First-principles data

* the gas-phase insertion TaI5 + SiH2 → Ta(SiH2I)I4: ωB97X-D3(BJ) r(Ta–I) of the reacting bond in the first reactant 2.61 Å, MBO of the reacting Ta–I bond in reactant 1 1.26, net charge on the Ta atom in reactant 1 by Hirshfeld partitioning 0.34 e
* the reactant complex of the gas-phase protolysis TaI5 + HCOOH → Ta(HCOO)I4 + HI, singlet: ωB97X-D3(BJ) r_Ta–I (bond cleaved in the reaction) 2.75 Å, Mayer bond order of the reaction's scissile Ta–I bond 0.95, r_H–O (bond cleaved in the reaction) 0.99 Å, Mayer bond order of the reaction's scissile H–O bond 0.86, Ta–O distance (bond formed in the reaction) 2.24 Å, Mayer bond order of the Ta–O bond formed in the reaction 0.36